Simulation summary

We ran r2SCAN meta-GGA on orthorhombic Hf6NbCr2In3 (Cmmm, orthorhombic) and found that its average DOS within approximately ±0.4 eV of the Fermi level is 0.688 states/eV per atom, its ω_max(Γ) of the simulation cell is 229.2 cm-1 and its ΔE_mix vs. P4/mmm Hf2CrIn and P4/mmm Hf2NbIn is 18.02 meV per atom. We ran DFT (PBEsol) on Ca2Pt5AuAl4 (Cmmm) (remark: doubtful) and found that its average DOS within approximately ±0.4 eV of the Fermi level is 0.306 states/eV per atom. We ran r2SCAN meta-GGA on cubic CoNi3Mn4 (Im-3m, cubic) and found that its average DOS within approximately ±0.4 eV of the Fermi level is 0.258 states/eV per atom, its spin polarization around the Fermi energy is 19.41 %, its ω_max(Γ) of the simulation cell is 297.2 cm-1, its largest atomic spin magnetic moment is 3.696 μB and its ΔE_mix vs. Pm-3m NiMn and Pm-3m CoMn is -43.87 meV per atom. We ran HSE06 hybrid DFT on monoclinic TaPtPd4 (P2/m, monoclinic) and found that its average DOS within approximately ±0.4 eV of the Fermi level is 0.382 states/eV per atom. When tetragonal ZrZnAl2 (P4/mmm, tetragonal) is calculated with r²SCAN+SOC, the average DOS within approximately ±0.4 eV of the Fermi level is 0.239 states/eV per atom. When tetragonal Ti4V4C3N (I4mm, tetragonal) is calculated with vdW-DF-cx, the average DOS within approximately ±0.4 eV of the Fermi level is 0.689 states/eV per atom. We ran HSE06 hybrid DFT on orthorhombic HfZr2Co3Ni3Ga3 (Imm2, orthorhombic) and found that its average DOS within approximately ±0.4 eV of the Fermi level is 0.128 states/eV per atom, its spin polarization around the Fermi energy is 97.20 % and its largest atomic spin magnetic moment is 1.673 μB. When monoclinic ZrPdGa (Cm, monoclinic) is calculated with HSE06 hybrid DFT, the average DOS within approximately ±0.4 eV of the Fermi level is 0.470 states/eV per atom. We ran DFT-LDA on monoclinic Sc6Bi4SeS (C2/m, monoclinic) and found that its average DOS within approximately ±0.4 eV of the Fermi level is 0.430 states/eV per atom and its ΔE_mix vs. Immm Sc3Bi2Se and Immm Sc3Bi2S is 0.633 meV per atom. When Ti4S5Te3 (P3m1) is calculated with rVV10, the average DOS within approximately ±0.4 eV of the Fermi level is 0.558 states/eV per atom. We ran DFT-LDA on Pt4S3Se5 (P3m1) (+1% biaxial strain in the (0001) plane) and found that its average DOS within approximately ±0.4 eV of the Fermi level is 0.246 states/eV per atom. We ran DFT (PBEsol) on monoclinic MgZnHf4In6 (C2/m, monoclinic) and found that its average DOS within approximately ±0.4 eV of the Fermi level is 0.391 states/eV per atom, its Voigt–Reuss–Hill shear modulus is 53.77 GPa, its Hill Young's modulus E_H is 136.0 GPa, its ω_max(Γ) of the simulation cell is 261.2 cm-1, its ΔE_mix vs. Cmmm MgHf2In3 and Cmmm ZnHf2In3 is 4.631 meV per atom and its Poisson's ratio ν_H in the Hill approximation is 0.264. When Ti2Au2In3Ga (Fmmm) is calculated with DFT-LDA, the average DOS within approximately ±0.4 eV of the Fermi level is 0.546 states/eV per atom. We ran HSE12s on tetragonal LaY3Ag2 (P4/mmm, tetragonal) and found that its average DOS within approximately ±0.4 eV of the Fermi level is 0.874 states/eV per atom. When orthorhombic BaCaAg4Sn4 (Cmmm, orthorhombic) is calculated with r²SCAN+SOC, the average DOS within approximately ±0.4 eV of the Fermi level is 0.349 states/eV per atom. We ran vdW-DF-cx on trigonal WMo2O8 (P-3m1, trigonal) and found that its average DOS within approximately ±0.4 eV of the Fermi level is 0.292 states/eV per atom. We ran HISS on orthorhombic Fe3AlGe2 (Cmmm, orthorhombic) and found that its average DOS within approximately ±0.4 eV of the Fermi level is 0.307 states/eV per atom, its spin polarization around the Fermi energy is -1.90 % and its largest atomic spin magnetic moment is 2.836 μB. We ran rev-vdW-DF2 on trigonal In4B2As3Sb3 (P3m1, trigonal) and found that its average DOS within approximately ±0.4 eV of the Fermi level is 0.198 states/eV per atom. When orthorhombic PtRhB2 (F222, orthorhombic) is calculated with r²SCAN+SOC, the average DOS within approximately ±0.4 eV of the Fermi level is 0.459 states/eV per atom. When orthorhombic NiCu2 (Cmcm, orthorhombic) (same cell size and shape as TiCu2) is calculated with r²SCAN+rVV10 (remark: doubtful: the average over energy may be far from the value at the Fermi level itself, and can even change the other way), the average DOS within approximately ±0.4 eV of the Fermi level is 0.952 states/eV per atom. When trigonal Ti3NiCu8 (P-3m1, trigonal) is calculated with r2SCAN meta-GGA, the average DOS within approximately ±0.4 eV of the Fermi level is 0.676 states/eV per atom. When monoclinic NbSnS4 (C2/m, monoclinic) is calculated with HSE06+D3(BJ), the average DOS within approximately ±0.4 eV of the Fermi level is 0.290 states/eV per atom. When triclinic HfAu4Zn (P-1, triclinic) is calculated with HSE03, the average DOS within approximately ±0.4 eV of the Fermi level is 0.273 states/eV per atom. When FePb (Cmmm) is calculated with DFT (PBEsol), the average DOS within approximately ±0.4 eV of the Fermi level is 0.818 states/eV per atom, the spin polarization around the Fermi energy is -27.20 %, the ω_max(Γ) of the simulation cell is 233.5 cm-1 and the largest atomic spin magnetic moment is 2.314 μB.